A surface Hf atom (bonded to 5 O and H, and to 2 C of the adsorbate; 0.8 Å below the adsorbate-free surface's top heavy atom) beside intact adsorbed ZnEt2 on clean monoclinic HfO₂(001) slab (coverage 0.95 per nm²) was studied in r²SCAN ΔSCF on r²SCAN+rVV10 geometries (remark: its lab check passed, but had no case like this; the surface is metastable, as it has a lower form; its calibration, in a metal, may not carry over; less sure for a transition metal in a compound), where its Hf 4f7/2 BE (vs. E_vac of the adsorbate-free surface, one-point calibration to experiment) equals 22.22 eV. Within RPBE on rescaled r²SCAN geometries, Cl at an interstitial site in ZrSi₂ (Cmcm) (most stable site, Cl taken from Cl2 gas) (remark: not checked against measurements) is found to have a solution energy E_sol excluding zero-point energy of 4.09 eV and a dissolution energy with r2SCAN zero-point correction of 4.12 eV. An O vacancy with added N (charge 0; spin moment 1 μB; 5.2 Å into the amorphous Al2O3 from the interface; nearest its centre are N at 0.0 Å, Al at 1.8 Å and Al at 1.9 Å) in a stack of amorphous InGa₃Zn₂O₈ capped with amorphous Al₂O₃ was studied in PBEsol on HSE06 geometries (remark: atoms' shifts narrowly missed their lab check; one small model of the interface; includes a wider rearrangement of the stack), where its change in O 1s binding energy on introducing the defect (initial-state model, single atom, higher in value of 2 kinds of site 2.7 Å from the defect centre) equals 0.28 eV, its defect-induced chemical shift of the oxygen 1s binding energy (initial state, one atom, lower-valued of 2 environments at 2.8 Å from the defect centre) equals -0.29 eV, its change in O 1s binding energy on introducing the defect (initial-state model, single atom, higher in value of 2 kinds of site 2.8 Å from the defect centre) equals -0.03 eV, its defect-induced chemical shift of the oxygen 1s binding energy (initial state, one atom, lower-valued of 2 environments at 2.9 Å from the defect centre) equals -0.79 eV, its change in O 1s binding energy on introducing the defect (initial-state model, single atom, higher in value of 2 kinds of site 2.9 Å from the defect centre) equals 0.04 eV and its change in initial-state Al 2p binding energy caused by the defect at one atom 2.9 Å from its centre equals -0.10 eV. Within r²SCAN-D4//ωB97X-D3(BJ), the product complex of the gas-phase ligand exchange Cu(dmap)2 + BCl3 → Cu(dmap)Cl + BCl2OCH(CH2N(CH3)2)(CH3) (doublet; dmap: 1-dimethylamino-2-propoxide) (remark: not checked against measurements) is found to have an enthalpy change from the free reactants at 298 K of -195.7 kJ/mol. Within r²SCAN with HSE06 band edges, Hf on Zn's site in MgZn3Se4 (P-43m) (an ordered alloy, in the growth that favours it most, with chemical potentials relative to the elements of -1.25 eV for Hf and 0 eV for Zn) (remark: not checked against measurements) is found to have a defect formation energy ΔHD,q (q = +2, EF = EV) of -1.52 eV, a defect formation energy ΔHD,q (q = +1, EF = EV) of 0.34 eV, a defect formation energy ΔHD,q (q = 0, EF = EV) of 2.89 eV, a defect formation energy ΔHD,q (q = -1, EF = EV) of 5.84 eV, a defect formation energy ΔHD,q (q = -2, EF = EV) of 8.86 eV and a formation energy for EF in the middle of the band gap of 1.12 eV. gaseous SiMe2(OiPr) (name: isopropoxodimethylsilicon) was studied in binary-encounter-Bethe (BEB) theory on G0W0 levels//ωB97X-D3(BJ) (remark: not checked against measurements), where its electron energy at the ionization cross section maximum equals 72 eV. A substitutional Hf impurity at the Si site adjacent to a substitutional Al impurity at the Si site in beta-Si₃N₄ (charge 0, spin 1/2, about Cs symmetry, nucleus: N with 3 Si at 1.75 to 1.77 Å, 2.83 Å from the atom with the most spin, mean of 2 alike) was studied in HSE06 hybrid DFT, where its ¹⁴N isotropic hyperfine coupling constant equals 8.06 MHz, its ¹⁴N anisotropic hyperfine constant b (A∥ = a + 2b) equals 5.85 MHz, its ¹⁴N nuclear quadrupole coupling constant equals -1.21 MHz, its asymmetry of the EFG tensor equals 0.12, its atomic spin population (Voronoi partitioning) equals 0.103 electrons and its PAW-sphere s spin population of the atom equals 0.004 electrons. A Ga atom (bonded to 4 O; 3.42 Å from the defect) at an O vacancy with one H 2.1 Å away (charge -1; as H on metal; the missing O was bonded to 3 In; the metals nearest to the vacant site are In at 1.8 Å, In at 2.1 Å, In at 2.5 Å, In at 3.7 Å and In at 3.7 Å) in In-Ga-Zn oxide (amorphous, 3:1:2 metal atomic ratio) was studied in HSE06 on r²SCAN geometries (remark: such values missed their lab check; a learned potential made the glass; the structure isn't a minimum in HSE06; it may ionize in a larger cell; metals trap two of the electrons, and in HSE06 such forms are almost never as stable as charge +1; the sign means little, as η is near 1), where its ⁷¹Ga quadrupole coupling C_Q (eQV_zz/h) equals -13.6 MHz. Within PBEsol on HSE06 geometries, a substitutional Ca impurity at the Al site in AlN (charge +1, spin 1, about Cs symmetry, nucleus: Ca with 5 N at 2.16 to 2.85 Å, part of the defect, 2.23 Å from the atom with the most spin) (remark: the sign means little, as η is near 1) is found to have a ⁴³Ca nuclear quadrupole coupling constant of -2.59 MHz. Within ωB97X-V, the gas-phase silyl-transfer TS leading from the reactants MoI₄ and SiHCl₃ to the products Mo(SiCl₃)I₃ and HI (triplet path) is found to have a breaking Mo–I bond length of 2.88 angstrom, a MBO(Mo–I) for the breaking bond of 0.76, a breaking H–Si bond length of 1.91 angstrom, a MBO(H–Si) for the breaking bond of 0.19, a forming Mo–Si bond length of 2.68 angstrom and a Mayer bond order of the incipient Mo···Si bond of 0.71. Within ωB97M-V/SMD//B3LYP-D4, the first intermediate in the aqueous cleavage of the Ti-N bond of TiF3-NHTi(OH)3 (a cluster model of the oxidised surface of a nitride of Ti) by HF with H3O⁺ (3 further explicit waters, etchant at 1 mol/L, its parts already together, a path on which the metal first binds the new group; at this point: with the bond whole and a new group other than water on the metal) is found to have a Ti-N WBO (bond to leaving group) of 0.44, an intrinsic atomic orbital partial charge on the central titanium atom of 1.60 e, an IAO atomic charge on the departing N atom of -0.92 e and a Wiberg bond index (WBI) for the new Ti-O bond of 1.12. a shorted capacitor of tetragonal (P4mm) PbZr0.5Ti0.5O3 (001) between TiC(001) electrodes (17 cation planes thick, ending in PbO, ordered alloy, rock-salt TiC strained to fit the film, abrupt single-domain model) was studied in r²SCAN+rVV10 (remark: not checked against measurements; the electrode is strained by up to 7.7%), where its out-of-plane strain at the film centre with respect to bulk constrained to the same in-plane lattice equals -0.9 %.